Computed values

BiZnCaSrAs (space group No. 36) by DFT-r2SCAN => average distance between Bi and its 2 nearest neighbours 2.760 Å
YScN<sub>2</sub> (space group No. 59) by PET-OMat-S (machine-learned potential) => minimum optical phonon frequency ω<sub>min</sub> at the Γ point (imaginary modes negative) 105.5 cm-1
ScHf3O2S2 (space group P3m1) by DFT-HSE06 => calculated VBM–CBM gap 0.00 eV
HfAgBaNaSe<sub>4</sub> (space group No. 82) by HISS (remark: doubtful) => conduction-band effective mass 0.60 m0
Al<sub>2</sub>In<sub>2</sub>AsSb<sub>3</sub> (space group No. 115) by PBE0 => calculated minimum direct band gap 1.508 eV
K2NiF4-type Rb2MgF4 (space group I4/mmm), +2% uniaxial strain along [100] by DFT-PBEsol => E<sub>strain</sub> 1.361 meV atom⁻¹, σ (uniaxial, tension positive) 1.322 GPa
CdGeAsSb (space group No. 9), -1% (100) biaxial strain by DFT-PBEsol => a-axis lattice constant 8.719 Å, cell parameter along the b axis 8.616 Å, cell parameter along the c axis 7.171 Å, ρ 5.767 g/cc, avg. NN distance r<sub>NN</sub> 2.533 Å, shortest Ge nearest-neighbour distance 2.446 Å
BaSrHf2O6 (space group R3) by SevenNet-l3i5 (machine-learned potential) => heat of formation -3.31 eV atom⁻¹
Ag<sub>2</sub>NaPoF (space group No. 123) by DFT (LDA) => DOS within ~0.4 eV of E<sub>F</sub> 0.150 states/eV per atom
Cu<sub>3</sub>Pt<sub>2</sub>Co (space group No. 63) by EAM (force field) => Hill-averaged shear modulus G<sub>H</sub> 52.32 GPa, Young's modulus (Voigt–Reuss–Hill average) 143.2 GPa, maximum zone-centre vibrational frequency of the computational cell 259.7 cm-1, mixing energy relative to CoCu and PtCu in the P63/mmc structure -45.89 meV atom⁻¹, Hill-averaged Poisson ratio 0.368, polycrystalline longitudinal sound velocity 4.152 km s⁻¹
Al<sub>3</sub>InP<sub>2</sub>Sb<sub>2</sub> (space group No. 35) by DFT (LDA) (remark: doubtful: it includes the strain energy of another functional's geometry) => heat of formation -0.24 eV atom⁻¹
iridium monoboride (space group No. 71) by MGGAC => DOS within ~0.2 eV of E<sub>F</sub> 0.343 states/eV per atom, avg. Fermi velocity v<sub>F</sub> 5.490 10⁵ m/s
ZnBeSeTe (space group No. 25), under uniaxial strain of +1% in the [001] direction by DFT-r2SCAN => E<sub>strain</sub> 0.453 meV atom⁻¹, σ (uniaxial, tension positive) 0.673 GPa
Pt<sub>2</sub>Ta (space group No. 63), shear strain of +4.5% between the [001] and [100] directions by DFT (LDA) => DOS within ~0.2 eV of E<sub>F</sub> 0.412 states/eV per atom
In<sub>3</sub>Sc<sub>3</sub>BN<sub>7</sub> (space group No. 160) by DFT-r2SCAN => minimum optical phonon frequency ω<sub>min</sub> at the Γ point (imaginary modes negative) -627.4 cm-1
Nb<sub>3</sub>Ta<sub>2</sub> (space group No. 69) by MACE-MPA-0 (machine-learned potential) => minimum optical phonon frequency ω<sub>min</sub> at the Γ point (imaginary modes negative) 38.06 cm-1
Ni9Cu2Ag (space group C2/m) by DFT-PBEsol (remark: doubtful: it relaxed to a cell whose proportions differ from the given one's by over 8%) => bulk modulus B 204 GPa
Ag2LiGaF6 (space group Fm-3m) by DFT-r2SCAN => atomic volume 11.5 Å³/atom
NiSi2 (space group Fm-3m), +4.5% shear strain between [110] and [001] by DFT-HSE06 (remark: without LO-TO splitting) => maximum zone-center phonon frequency (no LO-TO splitting) 352 cm-1
ZnPd<sub>3</sub> (space group No. 221), +0.75% (001) biaxial strain by DFT-r2SCAN (remark: without LO-TO splitting) => maximum zone-center phonon frequency (no LO-TO splitting) 221 cm-1
Cd<sub>3</sub>MgS<sub>4</sub> (space group No. 160) by DFT-HSE06 => atomic volume 24.8 Å³/atom
AlIn<sub>2</sub>Y (space group No. 123) by optB88-vdW (remark: doubtful) => DOS within ~0.2 eV of E<sub>F</sub> 0.460 states/eV per atom, avg. Fermi velocity v<sub>F</sub> 6.527 10⁵ m/s
Al<sub>4</sub>PtRu<sub>3</sub> (space group No. 47) by DFT-PBEsol (remark: without LO-TO splitting) => maximum zone-center phonon frequency (no LO-TO splitting) 355 cm-1
Pd<sub>3</sub>Co (space group No. 123), (001) in-plane biaxial strain of +2%, no out-of-plane cell relaxation by PBEsol+SOC => DOS within ~0.2 eV of E<sub>F</sub> 1.133 states/eV per atom, maximum atom-resolved spin moment 2.057 Bohr magnetons, largest magnitude of the atomic orbital moment μ<sub>L</sub> 0.109 Bohr magnetons [experiment: unstrained Pd3Co (phase not stated): ordered moment 1.92 μB (for Co, neutron diffraction)]